CCHCHCHCC* dissociation to CHCHCHC* + C2* on Al3Ti(110)-Al was studied in rev-vdW-DF2 (remark: the barrier may be too low, as DFT didn't follow the whole path), where its stretched C–C distance of the dissociating bond in the transition state equals 2.38 Å, its transition-state imaginary-mode wavenumber with immobile slab atoms, sign dropped equals 213 1/cm, its net Bader charge on the adsorbate in the activated complex equals -5.06 e and its zero-point vibrational energy correction to the forward reaction barrier equals -0.07 eV.
The reaction Si3H8(g) → SiH(SiH3)2* + H* (dissociative adsorption; SiH(SiH3)2 goes to the Ge atom and H to the Si atom) at neighbouring atoms of two dimers in one row (bare Si and bare Ge) on bare silicon (001) wafer surface, 2×1 reconstructed (2.36 nm² cell) was studied in r2SCAN+rVV10, where its R(Si-Ge) in the transition-state geometry, new bond equals 2.95 Å, its R(H-Si) in the transition-state geometry, new bond equals 1.71 Å, its TS bond length of the Si–H bond that is cleaved equals 1.74 Å and its minimum possible magnitude of the imaginary frequency at the saddle point equals 100 1/cm.
The initial uptake of trimethylaluminium after the inhibitor (dimethylamino)trimethylsilane (100 Pa; a layer with a one-molecule gap in each cell wherever it stays) on bare Cu(111) versus amorphous Al2O3 with 7.2 OH per nm² (precursor at 10 Pa) was studied in transition-state theory on optB88-vdW//r2SCAN+rVV10 (no better than guessing on published processes) (remark: r2SCAN+rVV10 missed its lab check on sticking probabilities; first steps on ideal surfaces, not a film's selectivity; one patch of a glass that a learned potential made; the limits are for a further step that takes 1 s or no time; the slab has a lower form; this approach missed its lab check on selectivity), where its lower bound on log10 of the ratio of uptake rates, Cu(111) to Al2O3, at 150 °C equals -8.7 and its log10(uptake rate on Cu(111) / uptake rate on Al2O3) at 150 °C, upper limit equals 0.0.
Within r2SCAN on HSE06 geometries, interstitial N in HfZrO4 [Pc] (polar orthorhombic phase, Hf and Zr in alternate (001) planes, charge 0, spin 1/2, about C1 symmetry, nucleus: Hf with 6 O at 2.06 to 2.24 Å and 1 N at 2.11 Å, 2.11 Å from the atom with the most spin) is found to have an atomic spin population (Voronoi partitioning) of 0.003 electrons.